DFT results

[PBEsol] tetragonal MoSi2 (I4/mmm), point defect V_Si (remark: the same calculation in r2SCAN missed its lab check on diffusion in compounds; may not be converged with the cell's size): effective formation energy at 300 °C and exact stoichiometry = 2.37 eV